Simulation summary

According to r²SCAN, Cu substituting for Zr (4-fold site) in Zr3GeO8 (I-42m) (1 in 12) (remark: doubtful: the cell isn't fully relaxed) has a net spin moment of the cell of 1 μB and a largest spin moment on one atom of 0.690 μB.

According to GGA-PBEsol, Cu9Ag (P4/mmm) has a density of states within about 0.2 eV of the Fermi level of 0.296 states/eV per atom, a shear modulus (Hill average) of 54.71 GPa, a Young's modulus (Hill average) of 147.4 GPa, an elastic constant C11 of 261.5 GPa, an elastic constant C12 of 84.39 GPa and an elastic constant C13 of 141.2 GPa.

At the GGA-PBEsol level, the (11-20) surface of SnHgS2 (P-3m1) (9.1 Å film) shows an electron affinity of 4.87 eV.

At the r²SCAN level, Cu6Pt3Ni5Co2 (P1) (remark: doubtful) shows an energy of mixing from CoNi4Cu3 and CoPt4Cu3 in the Cm structure of -23.02 meV/atom.

At the GGA-PBEsol level, Mg5MnPt6 (Immm) shows a volume of 15.2 Å³/atom.

At the N12 level, Zn5Pd (Cmmm) shows a density of states within about 0.2 eV of the Fermi level of 0.244 states/eV per atom.

According to HSE, P_Se (site 1 of 2) in Ba2SiSSe3 (P2_1/m) (16.7% P-doped) has a lattice constant a of 6.883 Å, a lattice constant b of 7.049 Å, a lattice constant c of 9.129 Å, a mean distance from the doped site to its nearest neighbour of 2.228 Å and a change in volume per atom of -1.968 %.

At the LDA level, V_N^0 (site 6 of 8) in Al3GaIn4N8 (Cm) (32-atom supercell, referenced to the pure elements) (remark: doubtful: it includes the strain energy of another functional's geometry) shows a formation energy of 2.16 eV.

According to HSE, V_Co^0 in Al2CoHf (P4/mmm) (32-atom supercell) has a density of states within about 0.4 eV of the Fermi level of 0.364 states/eV per atom, a spin polarisation near the Fermi level of -15.38 % and a largest spin moment on one atom of 1.415 μB.

According to HSE, HfAsP (P4/nmm) has a density of states within about 0.2 eV of the Fermi level of 0.274 states/eV per atom.

At the optB88-vdW level, GaMoO4(110) (I4_1md) (film 6.9 angstroms in thickness) shows a calculated band gap of 0.00 eV.

At the GGA-PBEsol level, In7P6As (Cm) shows a shear modulus (Hill average) of 31.43 GPa, a Young's modulus (Hill average) of 81.23 GPa, a Poisson's ratio (Hill average) of 0.292 and a Vickers hardness (empirical estimate) of 4.746 GPa.